Computed values

crystal & symmetry & theory & polycrystalline longitudinal sound velocity [km s⁻¹] & v$_t$ (polycrystal) [km s⁻¹] & θ$_D$ from the mean sound velocity [K] \\
\hline
Mg$_2$HgZnTe$_3$S & Cm, #8 & PBEsol & 3.547 & 1.737 & 188.3 \\
Ta3NbGa2B2 & Cm & PBEsol & 5.411 & 3.156 & 425.4 \\
Ba-Sr-Mg-Ca compound Ba$_6$SrMg$_2$Ca$_3$ & Imm2, #44 & r²SCAN & 2.655 & 1.549 & 140.8 \\
strontium nickel silver silicide (Sr$_2$NiAgSi$_6$) & Amm2, #38 & HSE06 & 5.623 & 3.193 & 400.7 \\
ordered IrSi$_{0.5}$Ge$_{1.5}$ & Pm, #6 & PBEsol & 4.957 & 2.666 & 347.9 \\
Mg-Ti-Rh-In compound MgTiRhIn & F$\bar{4}$3m, #216 & PET-OMAD-S (machine-learned potential) & 4.783 & 2.086 & 276.0 \\
tungsten zinc sulfide (W$_2$ZnS$_4$) & Fd$\bar{3}$m, #227 & HSE06 & 4.801 & 2.177 & 279.8 \\
Mn-Ru-Pt-Al compound MnRuPtAl & F$\bar{4}$3m, #216 & PET-OMat-S (machine-learned potential) & 5.439 & 2.955 & 407.2 \\
Al$_3$InPAsSb$_2$ & Cm, #8 & MACE-MPA-0 (machine-learned potential) & 4.624 & 2.420 & 268.9 \\
Mg$_2$S$_3$O & P2$_1$, #4 & PBEsol & 6.437 & 3.411 & 449.3 \\
Mg-Co-Ga compound MgCoGa & I4mm, #107 & r²SCAN & 5.285 & 3.189 & 432.6 \\
ordered AlAs$_{0.75}$Sb$_{0.25}$ & Amm2, #38 & LDA & 5.533 & 3.160 & 363.6 \\
magnesium lanthanum oxide (MgLa$_3$O) & Pm$\bar{3}$m, #221 & PBEsol & 4.262 & 2.413 & 270.8 \\
ruthenium palladium phosphide (RuPdP) & F$\bar{4}$3m, #216 & SevenNet-l3i5 (machine-learned potential) & 5.803 & 2.203 & 302.9 \\
GaAl$_4$PAs$_4$ & Imm2, #44 & LDA & 5.940 & 3.401 & 402.7 \\
Sr4SnSi2GeO12 & P1 & PBEsol & 4.974 & 2.773 & 374.3 \\
Cu5Ag & F-43m & MACE-MPA-0 (machine-learned potential) & 4.320 & 2.188 & 307.3 \\
lithium tantalum niobium oxide (Li$_2$TaNb$_5$O$_{16}$) & P1, #1 & PBEsol & 5.707 & 3.219 & 473.5 \\
InGa4Sb3P2 & Imm2 & PET-MAD-S 1.6+D3(BJ) (machine-learned potential) & 4.421 & 2.525 & 282.6 \\
Ba2Al3GaO8 & P1 & HSE06 & 5.667 & 3.048 & 409.8 \\
La-Au-Co compound LaAuCo$_2$ & R3m, #160 & PBEsol & 3.805 & 1.818 & 229.2 \\
MgPbF6 & Fm-3m & PET-MAD-S 1.6 (machine-learned potential) & 5.388 & 2.862 & 373.6 \\
WNbFe & Imma & PBEsol & 4.969 & 2.306 & 316.6 \\
Ba2HfTaO6 & Fm-3m & PET-OMAD-S (machine-learned potential) & 5.977 & 3.358 & 462.6 \\